Relaxed structures from a DFT study of these cases:
- a C vacancy with added 2 H near the interface of SiO2 on the polar faces of 4H-SiC
- a C vacancy near the interface of SiO2 on the polar faces of 4H-SiC

They can include metastable forms and reference structures, such as a clean host or a free molecule. Learned potentials proposed many of the starting structures, and made any amorphous part.

A periodic cell (C90H10O63Si120, charge -2), relaxed in r2SCAN:
283
Lattice="11.0972 0 0 -0.4268 11.089 0 -0.8096 0.6209 25.9901" pbc="T T T"
C 4.061 4.634 0.491
C 4.932 1.633 0.63
C 3.171 7.623 0.611
C 10.851 0.107 0.743
C 7.961 1.038 0.718
C 1.886 2.379 0.739
C 0.972 5.299 0.712
C 6.159 6.86 0.682
C 8.276 9.024 0.684
C 2.318 10.557 0.738
C 10.014 3.05 0.764
C 7.033 3.888 0.756
C 9.183 6.065 0.796
C 0.182 8.286 0.782
C 5.304 9.813 0.763
Si 3.625 2.896 1.226
Si 2.754 5.852 1.163
Si 6.597 2.173 1.336
Si 5.74 5.127 1.286
Si 7.854 7.319 1.343
Si 4.879 8.083 1.323
Si 1.894 8.816 1.331
Si 7.033 10.318 1.262
Si 1.46 0.659 1.367
Si 0.606 3.576 1.371
Si 8.737 4.317 1.376
Si -0.225 6.583 1.423
Si 9.984 9.496 1.367
Si 4.035 11.04 1.35
Si 9.634 1.361 1.48
C 3.621 2.897 3.142
C 2.752 5.842 3.106
C 1.47 0.665 3.238
C 6.597 2.149 3.213
C 0.619 3.606 3.239
C 8.738 4.357 3.239
C 5.73 5.11 3.176
C 7.876 7.317 3.218
C 4.88 8.068 3.198
C 1.905 8.803 3.211
C 10.001 9.518 3.241
C 7.036 10.309 3.172
C 4.036 11.033 3.219
C 9.606 1.383 3.306
C -0.221 6.571 3.269
Si 3.187 1.175 3.848
Si 5.311 3.384 3.834
Si 2.341 4.125 3.812
Si 7.439 5.592 3.848
Si 4.45 6.338 3.819
Si 1.498 7.07 3.844
Si 6.592 8.569 3.832
Si 6.172 0.427 3.852
Si 0.213 1.893 3.909
Si 8.305 2.632 3.875
Si 10.447 4.842 3.881
Si 9.582 7.802 3.882
Si 3.607 9.302 3.855
Si 0.621 10.024 3.873
Si 8.727 10.749 3.891
C 6.173 0.416 5.731
C 3.186 1.17 5.735
C 8.311 2.633 5.736
C 5.316 3.379 5.72
C 2.344 4.127 5.706
C 7.443 5.594 5.731
C 4.456 6.34 5.714
C 1.495 7.072 5.731
C 6.591 8.565 5.724
C 3.608 9.297 5.733
C 0.207 1.896 5.774
C 10.447 4.85 5.75
C 9.585 7.806 5.757
C 0.623 10.028 5.759
C 8.726 10.755 5.764
Si 1.489 0.669 6.4
Si 9.585 1.399 6.38
Si 6.595 2.139 6.367
Si 3.616 2.888 6.385
Si 0.646 3.629 6.375
Si 8.733 4.358 6.365
Si 5.729 5.103 6.364
Si 2.765 5.838 6.38
Si -0.213 6.577 6.369
Si 7.863 7.325 6.364
Si 4.883 8.066 6.372
Si 1.912 8.797 6.386
Si 10.011 9.533 6.398
Si 7.012 10.282 6.398
Si 4.038 11.025 6.388
C 9.59 1.395 8.242
C 6.615 2.138 8.205
C 3.607 2.888 8.247
C 0.649 3.629 8.243
C 8.741 4.363 8.231
C 5.727 5.103 8.239
C -0.211 6.584 8.238
C 7.859 7.333 8.233
C 4.03 11.009 8.245
C 1.485 0.67 8.277
C 2.762 5.839 8.268
C 4.886 8.064 8.257
C 1.907 8.796 8.267
C 10.01 9.537 8.274
C 7.01 10.288 8.28
Si 10.045 3.111 8.847
Si 7.004 3.847 8.834
Si 9.163 6.115 8.828
Si 7.877 0.937 8.911
Si 1.925 2.403 8.925
Si 4.027 4.581 8.931
Si 1.058 5.344 8.908
Si 6.155 6.825 8.893
Si 3.189 7.563 8.916
Si 0.201 8.304 8.901
Si 8.287 9.053 8.905
Si 5.288 9.802 8.935
Si 2.346 10.527 8.917
Si -0.654 11.271 8.907
Si 4.91 1.654 8.993
C 10.054 3.106 10.706
C 7.023 3.867 10.678
C 9.166 6.129 10.676
C 7.928 0.93 10.81
C 1.873 2.404 10.818
C 4.015 4.558 10.824
C 1.048 5.344 10.815
C 6.149 6.825 10.788
C 3.185 7.556 10.82
C 0.188 8.295 10.789
C 8.279 9.049 10.796
C 5.265 9.818 10.824
C 2.302 10.51 10.794
C -0.662 11.269 10.796
Si 8.741 4.364 11.111
Si 1.479 0.672 11.406
Si 9.605 1.429 11.442
Si 5.751 5.061 11.383
Si -0.255 6.566 11.395
Si 7.868 7.3 11.385
Si 1.901 8.803 11.418
Si 10.004 9.545 11.392
Si 6.987 10.303 11.425
Si 6.667 2.178 11.501
Si 0.612 3.62 11.452
Si 2.773 5.811 11.45
Si 4.885 8.089 11.456
Si 3.945 11.159 11.54
H 5.648 0.984 11.586
H 5.168 2.633 11.594
Si 3.611 2.724 11.562
C 8.747 4.341 12.84
C 1.482 0.677 13.277
C 5.813 5.071 13.28
C -0.283 6.541 13.3
C 7.896 7.274 13.287
C 1.875 8.796 13.3
C 10.011 9.561 13.266
C 7.013 10.285 13.324
C 9.597 1.456 13.428
C 0.566 3.63 13.415
C 2.778 5.855 13.364
C 4.911 8.051 13.41
C 6.679 2.186 13.483
C 4.003 10.95 13.494
C 3.559 2.935 13.573
Si 7.638 5.438 13.803
Si 9.593 7.818 13.845
Si 8.377 2.886 13.921
Si 10.206 4.803 13.857
Si 4.547 6.293 13.917
Si 1.425 7.074 13.895
Si 0.616 10.046 13.886
Si 8.722 10.786 13.919
Si 6.163 0.43 13.978
Si 3.172 1.147 13.994
Si 0.23 1.875 13.988
Si 5.351 3.402 13.986
Si 6.65 8.533 13.953
Si 2.247 4.192 14.068
Si 3.553 9.218 14.051
C 8.758 4.438 15.166
H 1.265 7.144 15.345
O 9.531 7.952 15.484
O 0.649 10.204 15.545
O 6.075 0.391 15.613
O 2.937 1.015 15.64
O 5.536 3.64 15.633
O 4.755 6.167 15.565
O 6.977 8.57 15.6
O 8.727 10.528 15.564
O 0.406 1.657 15.666
O 1.923 4.522 15.687
O 3.301 8.899 15.675
Si 8.475 9.016 16.118
Si 1.507 0.54 16.224
H 8.749 4.499 16.252
Si 5.161 4.923 16.527
H 10.382 1.742 17.065
Si 2.369 5.133 17.113
Si 3.062 8.235 17.13
Si 6.21 0.745 17.152
O 2.413 6.747 17.17
O 7.427 1.792 17.335
O 3.853 4.563 17.421
O 6.236 5.312 17.679
O 8.732 8.966 17.698
O 4.872 1.458 17.756
O 4.526 8.177 17.814
O 1.185 11.505 17.838
O 10.01 1.562 17.944
O 6.065 10.421 17.922
O 2.088 9.11 18.096
Si 8.596 2.165 18.377
O 1.481 4.573 18.355
O 8.7 3.786 18.534
O 8.933 6.493 18.714
Si 5.558 9.069 18.656
Si 8.372 8.003 18.934
Si 1.466 10.337 18.941
Si 4.547 2.217 19.148
O 6.763 8.074 19.073
O 2.981 2.589 19.306
Si 5.855 5.051 19.264
O 5.469 3.492 19.432
Si 8.677 5.089 19.492
Si 1.871 3.695 19.665
O 0.055 10.023 19.662
O 8.165 1.458 19.776
H 4.806 5.935 19.764
O 4.826 9.543 20.009
O 7.204 5.242 20.149
O 0.514 2.994 20.219
O 2.487 10.69 20.18
O 4.968 1.165 20.298
O 9.032 8.604 20.274
O 9.782 4.878 20.652
Si 4.042 10.771 20.677
Si 10.079 9.701 20.818
O 2.426 4.641 20.895
Si 8.66 1.175 21.277
Si -0.534 3.614 21.301
O 9.247 10.997 21.323
O 9.503 2.488 21.737
O 1.047 6.705 21.746
O -0.245 9.03 22.077
O 7.339 0.937 22.203
Si 1.642 5.253 22.179
O 4.5 10.68 22.232
O 0.391 4.234 22.503
Si 0.188 7.642 22.752
Si 5.614 11.53 23.064
O 9.959 6.797 23.189
O 2.522 5.523 23.51
O 5.224 1.584 23.829
O 1.139 7.919 24.038
O 8.834 4.458 24.081
O 4.089 3.702 24.203
O 2.623 1.577 24.346
O 9.772 2.033 24.305
O 5.075 5.99 24.293
O 3.933 8.18 24.252
O 6.671 8.25 24.259
O 2.383 10.112 24.315
O 8.704 10.379 24.315
O 6.159 10.654 24.294
O -0.001 11.236 24.314
Si 9.588 5.876 24.46
Si 3.673 5.179 24.605
Si 4.069 2.209 24.744
Si 5.319 7.512 24.81
Si 2.44 8.56 24.759
Si 7.314 9.672 24.827
Si 1.498 11.316 24.892
Si 9.634 11.624 24.876
Si 8.802 3.121 25.034
O 7.45 2.138 25.305
O -0.094 5.67 25.267
O 8.541 6.762 25.334
H 0.995 3.012 25.634
H 6.255 4.497 25.652
H -0.649 8.862 25.677
H 4.462 10.444 25.662

A periodic cell (C90H10O63Si120, charge -2), relaxed in r2SCAN:
283
Lattice="11.0972 0 0 -0.4268 11.089 0 -0.8096 0.6209 25.9901" pbc="T T T"
C 4.063 4.636 0.489
C 4.934 1.635 0.628
C 3.172 7.625 0.608
C 10.853 0.11 0.743
C 7.964 1.04 0.717
C 1.888 2.381 0.738
C 0.974 5.301 0.71
C 6.161 6.862 0.679
C 8.278 9.027 0.682
C 2.319 10.56 0.737
C 10.017 3.051 0.764
C 7.036 3.889 0.754
C 9.185 6.066 0.795
C 0.183 8.288 0.78
C 5.306 9.816 0.761
Si 3.627 2.898 1.225
Si 2.756 5.853 1.161
Si 6.6 2.175 1.334
Si 5.742 5.129 1.282
Si 7.856 7.321 1.34
Si 4.881 8.085 1.319
Si 1.895 8.817 1.328
Si 7.035 10.32 1.26
Si 4.036 11.042 1.349
Si 1.462 0.661 1.367
Si 0.608 3.578 1.371
Si 8.739 4.318 1.376
Si -0.224 6.585 1.421
Si 9.986 9.498 1.366
Si 9.636 1.364 1.481
C 3.623 2.898 3.14
C 2.753 5.844 3.103
C 1.472 0.668 3.239
C 6.599 2.15 3.211
C 0.62 3.607 3.24
C 8.739 4.357 3.24
C 5.733 5.111 3.173
C 7.879 7.319 3.215
C 4.883 8.069 3.193
C 1.905 8.804 3.207
C 10.002 9.521 3.241
C 7.038 10.311 3.171
C 4.037 11.034 3.218
C 9.607 1.386 3.308
C -0.22 6.572 3.268
Si 3.188 1.178 3.848
Si 5.314 3.386 3.831
Si 2.342 4.126 3.811
Si 7.442 5.594 3.846
Si 4.452 6.339 3.813
Si 1.499 7.072 3.841
Si 6.594 8.571 3.829
Si 3.608 9.302 3.85
Si 6.174 0.429 3.851
Si 0.214 1.894 3.913
Si 8.305 2.633 3.877
Si 10.449 4.843 3.882
Si 9.585 7.804 3.881
Si 0.623 10.027 3.872
Si 8.729 10.752 3.891
C 6.174 0.417 5.729
C 3.189 1.173 5.736
C 8.308 2.634 5.74
C 5.319 3.382 5.716
C 2.345 4.127 5.705
C 7.447 5.597 5.729
C 4.457 6.34 5.707
C 1.495 7.072 5.727
C 6.593 8.566 5.721
C 3.609 9.294 5.725
C 0.207 1.897 5.779
C 10.448 4.85 5.752
C 9.588 7.809 5.756
C 0.626 10.031 5.759
C 8.727 10.757 5.765
Si 1.493 0.672 6.406
Si 9.583 1.4 6.386
Si 6.592 2.141 6.37
Si 3.621 2.893 6.384
Si 0.648 3.629 6.379
Si 8.733 4.359 6.367
Si 5.733 5.107 6.356
Si 2.765 5.84 6.374
Si -0.212 6.578 6.368
Si 7.867 7.329 6.362
Si 4.884 8.064 6.364
Si 1.913 8.797 6.382
Si 10.015 9.536 6.398
Si 7.014 10.284 6.397
Si 4.04 11.021 6.381
C 9.583 1.397 8.249
C 6.603 2.14 8.213
C 3.619 2.898 8.247
C 0.654 3.63 8.248
C 8.739 4.363 8.233
C 5.732 5.112 8.228
C -0.21 6.585 8.237
C 7.866 7.338 8.231
C 4.888 8.057 8.249
C 4.033 10.996 8.234
C 1.493 0.676 8.287
C 2.763 5.843 8.262
C 1.908 8.793 8.262
C 10.015 9.543 8.274
C 7.011 10.289 8.279
Si 6.996 3.853 8.837
Si 9.165 6.114 8.828
Si 7.861 0.944 8.928
Si 1.946 2.414 8.938
Si 10.048 3.112 8.851
Si 4.038 4.601 8.918
Si 1.06 5.346 8.907
Si 6.165 6.827 8.889
Si 3.19 7.564 8.912
Si 0.201 8.305 8.899
Si 8.294 9.06 8.904
Si 5.295 9.786 8.917
Si 2.349 10.52 8.912
Si -0.653 11.28 8.911
Si 4.899 1.639 8.986
C 10.066 3.108 10.709
C 6.998 3.874 10.678
C 9.164 6.124 10.675
C 7.845 0.971 10.821
C 1.97 2.437 10.83
C 4.046 4.65 10.812
C 1.055 5.35 10.814
C 6.175 6.829 10.784
C 3.186 7.566 10.817
C 0.185 8.294 10.787
C 8.294 9.066 10.794
C 5.303 9.741 10.811
C 2.309 10.487 10.792
C -0.661 11.295 10.799
Si 8.731 4.352 11.111
Si 1.506 0.7 11.4
Si 9.56 1.444 11.442
Si 0.642 3.617 11.449
Si 5.778 5.09 11.39
Si -0.258 6.563 11.394
Si 7.884 7.313 11.383
Si 1.889 8.791 11.416
Si 10.015 9.561 11.391
Si 6.998 10.316 11.423
Si 6.428 2.232 11.502
Si 2.769 5.838 11.452
Si 4.901 8.046 11.456
Si 4.006 10.937 11.54
H 5.597 0.906 11.603
H 3.926 1.334 11.584
Si 3.791 2.902 11.565
C 8.742 4.341 12.839
C 1.493 0.686 13.27
C 5.821 5.084 13.29
C -0.283 6.541 13.298
C 7.905 7.283 13.284
C 1.874 8.792 13.3
C 10.018 9.569 13.266
C 7.016 10.289 13.323
C 9.592 1.461 13.426
C 0.573 3.633 13.411
C 2.781 5.86 13.367
C 4.916 8.047 13.411
C 6.653 2.193 13.49
C 4.008 10.927 13.491
C 3.579 2.955 13.575
Si 7.645 5.446 13.807
Si 9.6 7.824 13.843
Si 8.36 2.884 13.912
Si 10.205 4.8 13.852
Si 4.551 6.295 13.927
Si 1.421 7.072 13.898
Si 0.624 10.053 13.88
Si 8.725 10.793 13.919
Si 6.164 0.432 13.978
Si 3.179 1.154 13.982
Si 0.231 1.881 13.979
Si 5.359 3.414 14.006
Si 6.657 8.536 13.951
Si 2.25 4.195 14.068
Si 3.552 9.203 14.059
C 8.759 4.443 15.164
H 1.263 7.143 15.348
O 9.537 7.959 15.483
O 0.664 10.212 15.539
O 6.067 0.381 15.613
O 2.951 1.025 15.627
O 4.747 6.18 15.576
O 6.98 8.57 15.598
O 8.729 10.531 15.563
O 0.415 1.661 15.657
O 5.547 3.663 15.652
O 1.933 4.524 15.689
O 3.305 8.896 15.68
Si 8.478 9.018 16.116
Si 1.519 0.55 16.216
H 8.753 4.507 16.249
Si 5.163 4.942 16.544
H 10.384 1.748 17.058
Si 2.369 5.136 17.117
Si 3.062 8.234 17.136
Si 6.208 0.742 17.15
O 2.404 6.751 17.176
O 7.428 1.786 17.332
O 3.854 4.577 17.435
O 6.233 5.338 17.697
O 8.729 8.967 17.697
O 1.625 0.426 17.83
O 4.872 1.463 17.752
O 4.526 8.171 17.821
O 10.013 1.57 17.938
O 6.058 10.42 17.924
O 2.092 9.117 18.098
Si 8.596 2.166 18.372
O 1.478 4.569 18.354
O 8.693 3.787 18.532
O 8.931 6.495 18.714
Si 5.556 9.068 18.661
Si 8.373 8.005 18.934
Si 1.47 10.348 18.938
Si 4.553 2.221 19.146
O 6.764 8.078 19.08
O 2.987 2.593 19.307
Si 5.857 5.058 19.279
O 5.475 3.495 19.43
Si 8.678 5.089 19.491
Si 1.873 3.694 19.665
O 0.057 10.036 19.657
O 8.171 1.458 19.772
H 4.808 5.933 19.793
O 4.821 9.541 20.012
O 0.52 2.99 20.221
O 7.21 5.243 20.16
O 2.488 10.702 20.178
O 4.977 1.166 20.292
O 9.038 8.607 20.27
O 9.789 4.877 20.645
Si 4.043 10.777 20.675
Si 10.084 9.706 20.814
O 2.427 4.644 20.892
Si 8.663 1.177 21.274
Si -0.531 3.613 21.299
O 9.251 10.999 21.323
O 9.505 2.49 21.736
O 1.048 6.707 21.744
O -0.239 9.034 22.071
O 7.341 0.939 22.2
Si 1.643 5.256 22.177
O 4.5 10.688 22.231
O 0.393 4.237 22.502
Si 0.19 7.645 22.749
Si 5.617 11.534 23.063
O 9.961 6.801 23.188
O 2.524 5.527 23.507
O 5.228 1.589 23.828
O 1.141 7.922 24.034
O 8.837 4.46 24.08
O 4.089 3.705 24.201
O 3.935 8.182 24.25
O 2.625 1.579 24.344
O 9.777 2.036 24.304
O 5.077 5.992 24.29
O 6.674 8.252 24.257
O 2.386 10.115 24.314
O 8.706 10.382 24.313
O 6.16 10.656 24.291
O 0.001 11.237 24.313
Si 9.59 5.879 24.459
Si 3.675 5.182 24.602
Si 4.071 2.212 24.743
Si 5.321 7.514 24.807
Si 2.442 8.562 24.757
Si 7.316 9.674 24.825
Si 1.5 11.318 24.891
Si 9.636 11.627 24.876
Si 8.805 3.123 25.034
O 7.455 2.139 25.304
O -0.092 5.672 25.266
O 8.542 6.763 25.332
H 0.996 3.013 25.633
H 6.259 4.498 25.65
H -0.649 8.863 25.675
H 4.465 10.448 25.66

A periodic cell (C90H10O63Si120, charge -1, net moment 1 μB), relaxed in r2SCAN:
283
Lattice="11.0972 0 0 -0.4268 11.089 0 -0.8096 0.6209 25.9901" pbc="T T T"
C 4.064 4.631 0.493
C 4.933 1.631 0.631
C 3.173 7.62 0.613
C 10.853 0.104 0.746
C 7.964 1.035 0.718
C 1.887 2.377 0.741
C 0.974 5.296 0.715
C 6.162 6.858 0.683
C 8.279 9.02 0.686
C 2.319 10.554 0.74
C 10.016 3.046 0.768
C 7.036 3.885 0.758
C 9.186 6.062 0.799
C 0.184 8.283 0.785
C 5.306 9.81 0.765
Si 3.626 2.894 1.222
Si 2.756 5.849 1.161
Si 6.599 2.17 1.331
Si 5.742 5.125 1.282
Si 7.856 7.316 1.342
Si 4.881 8.079 1.32
Si 1.896 8.812 1.328
Si 7.036 10.314 1.257
Si 4.035 11.036 1.346
Si 1.461 0.655 1.364
Si 0.608 3.573 1.37
Si 8.74 4.314 1.375
Si -0.223 6.58 1.424
Si 9.985 9.493 1.366
Si 9.636 1.358 1.479
C 3.622 2.894 3.143
C 2.754 5.839 3.111
C 1.47 0.662 3.24
C 6.6 2.147 3.214
C 0.621 3.604 3.244
C 8.74 4.355 3.243
C 5.732 5.108 3.178
C 7.878 7.314 3.222
C 4.883 8.064 3.199
C 1.905 8.799 3.212
C 10.002 9.515 3.245
C 7.039 10.305 3.173
C 4.037 11.029 3.22
C 9.608 1.381 3.309
C -0.219 6.568 3.275
Si 6.176 0.423 3.841
Si 3.186 1.173 3.839
Si 5.313 3.384 3.826
Si 2.342 4.123 3.808
Si 7.441 5.59 3.847
Si 4.452 6.335 3.817
Si 1.499 7.067 3.844
Si 6.594 8.566 3.83
Si 3.608 9.295 3.845
Si 0.215 1.89 3.909
Si 8.309 2.63 3.868
Si 10.449 4.84 3.882
Si 9.584 7.8 3.883
Si 0.622 10.021 3.871
Si 8.729 10.746 3.889
C 6.175 0.413 5.726
C 3.186 1.167 5.733
C 8.317 2.633 5.736
C 5.318 3.378 5.719
C 2.343 4.125 5.712
C 7.445 5.592 5.736
C 4.458 6.337 5.719
C 1.497 7.068 5.737
C 6.592 8.562 5.727
C 3.607 9.285 5.727
C 0.207 1.893 5.78
C 10.449 4.848 5.756
C 9.587 7.804 5.762
C 0.624 10.025 5.763
C 8.727 10.753 5.768
Si 6.61 2.142 6.334
Si 4.035 11.003 6.348
Si 1.487 0.665 6.4
Si 9.586 1.394 6.381
Si 3.611 2.892 6.361
Si 0.644 3.626 6.378
Si 8.736 4.36 6.366
Si 5.732 5.104 6.363
Si 2.767 5.838 6.383
Si -0.212 6.575 6.372
Si 7.866 7.324 6.366
Si 4.886 8.062 6.372
Si 1.91 8.792 6.387
Si 10.013 9.529 6.4
Si 7.016 10.277 6.394
C 6.623 2.141 8.19
C 8.741 4.361 8.237
C 5.729 5.105 8.246
C -0.209 6.582 8.244
C 7.861 7.333 8.238
C 4.027 10.991 8.215
C 1.483 0.668 8.284
C 9.584 1.395 8.252
C 3.611 2.884 8.251
C 0.652 3.627 8.252
C 2.765 5.833 8.278
C 4.887 8.064 8.264
C 1.91 8.794 8.273
C 10.011 9.536 8.28
C 7.011 10.286 8.284
Si 4.916 1.632 8.748
Si 7.007 3.859 8.842
Si 9.166 6.117 8.835
Si 7.877 0.928 8.914
Si 1.917 2.396 8.934
Si 10.045 3.111 8.855
Si 4.037 4.59 8.94
Si 1.058 5.345 8.917
Si 6.16 6.829 8.901
Si 3.19 7.561 8.925
Si 0.201 8.302 8.909
Si 8.291 9.051 8.912
Si 5.298 9.795 8.936
Si 2.337 10.523 8.922
Si -0.659 11.268 8.914
H 5.047 1.42 10.216
C 10.048 3.107 10.715
C 7.027 3.875 10.689
C 9.168 6.136 10.683
C 7.884 0.937 10.826
C 1.874 2.409 10.831
C 4.024 4.567 10.84
C 1.05 5.346 10.824
C 6.152 6.833 10.796
C 3.186 7.562 10.828
C 0.188 8.298 10.796
C 8.278 9.057 10.803
C 5.271 9.828 10.836
C 2.307 10.512 10.803
C -0.673 11.275 10.804
Si 8.748 4.375 11.122
Si 1.475 0.672 11.415
Si 5.759 5.077 11.398
Si -0.253 6.572 11.405
Si 7.871 7.306 11.396
Si 1.899 8.805 11.428
Si 10.004 9.546 11.403
Si 6.985 10.303 11.444
Si 9.592 1.435 11.458
H 5.184 2.474 11.486
Si 0.605 3.625 11.464
Si 2.771 5.823 11.463
Si 4.884 8.093 11.471
Si 6.697 2.216 11.56
Si 3.577 2.784 11.612
Si 3.953 11.13 11.584
C 8.748 4.342 12.851
C 1.487 0.679 13.283
C 5.818 5.074 13.29
C -0.28 6.543 13.309
C 7.9 7.277 13.296
C 1.877 8.798 13.308
C 10.014 9.564 13.275
C 7.017 10.286 13.337
C 9.595 1.457 13.439
C 0.569 3.63 13.424
C 2.782 5.857 13.375
C 4.915 8.053 13.42
C 6.671 2.185 13.493
C 4.011 10.95 13.515
C 3.572 2.935 13.575
Si 7.643 5.444 13.816
Si 8.385 2.891 13.939
Si 10.209 4.807 13.869
Si 4.551 6.297 13.933
Si 1.426 7.077 13.908
Si 9.596 7.821 13.858
Si 0.62 10.047 13.898
Si 8.727 10.784 13.936
Si 6.167 0.424 13.999
Si 3.173 1.145 14.012
Si 0.233 1.875 14
Si 5.357 3.413 14.01
Si 6.655 8.532 13.969
Si 2.245 4.2 14.081
Si 3.554 9.211 14.07
C 8.759 4.442 15.179
H 1.267 7.143 15.357
O 9.534 7.954 15.494
O 6.082 0.396 15.626
O 2.937 1.024 15.649
O 5.537 3.643 15.647
O 4.765 6.168 15.575
O 6.98 8.569 15.61
O 0.655 10.208 15.553
O 8.73 10.527 15.575
O 0.41 1.658 15.672
O 1.937 4.512 15.695
O 3.3 8.891 15.686
Si 8.478 9.015 16.137
Si 1.508 0.542 16.242
H 8.749 4.5 16.264
Si 5.167 4.928 16.549
H 10.386 1.752 17.086
Si 2.371 5.13 17.128
Si 3.062 8.231 17.148
Si 6.217 0.742 17.172
O 2.41 6.743 17.172
O 7.435 1.789 17.343
O 3.856 4.565 17.431
O 6.243 5.313 17.695
O 8.734 8.964 17.713
O 4.877 1.457 17.765
O 4.529 8.169 17.822
O 6.067 10.413 17.927
O 1.19 11.505 17.85
O 10.012 1.555 17.96
O 2.089 9.11 18.105
Si 8.599 2.164 18.392
O 1.48 4.562 18.36
O 8.706 3.786 18.536
O 8.937 6.492 18.721
Si 5.559 9.063 18.669
Si 8.375 7.999 18.951
Si 1.466 10.334 18.957
O 6.765 8.068 19.082
Si 4.551 2.214 19.161
O 2.986 2.587 19.311
Si 5.864 5.048 19.284
O 5.476 3.489 19.439
Si 8.687 5.086 19.501
Si 1.873 3.688 19.675
O 0.052 10.02 19.667
O 8.162 1.459 19.786
H 4.814 5.931 19.781
O 4.821 9.537 20.015
O 0.519 2.985 20.229
O 7.215 5.236 20.163
O 2.486 10.688 20.193
O 4.972 1.159 20.307
O 9.032 8.602 20.288
O 9.794 4.876 20.655
Si 4.042 10.767 20.688
Si 10.079 9.701 20.829
O 2.428 4.642 20.897
Si 8.662 1.175 21.287
Si -0.529 3.61 21.31
O 9.25 10.998 21.331
O 9.504 2.489 21.745
O 1.049 6.705 21.749
O -0.24 9.033 22.085
O 7.342 0.934 22.214
Si 1.644 5.254 22.182
O 4.504 10.674 22.241
O 0.397 4.233 22.511
Si 0.19 7.641 22.755
Si 5.617 11.526 23.071
O 9.962 6.796 23.193
O 2.526 5.526 23.512
O 5.227 1.58 23.835
O 1.139 7.915 24.044
O 8.835 4.457 24.086
O 4.09 3.7 24.206
O 2.622 1.575 24.349
O 9.777 2.031 24.309
O 5.082 5.985 24.297
O 3.937 8.175 24.255
O 6.677 8.245 24.261
O 2.389 10.109 24.319
O 8.707 10.375 24.317
O 6.159 10.651 24.304
O 0.001 11.23 24.316
Si 9.591 5.875 24.462
Si 3.677 5.178 24.602
Si 4.069 2.206 24.743
Si 5.324 7.509 24.808
Si 2.443 8.556 24.758
Si 7.317 9.667 24.826
Si 1.5 11.312 24.89
Si 9.636 11.621 24.875
Si 8.804 3.119 25.034
O 7.454 2.135 25.308
O -0.092 5.665 25.273
O 8.547 6.763 25.339
H 0.995 3.01 25.636
H 6.259 4.497 25.654
H -0.648 8.857 25.68
H 4.464 10.44 25.663
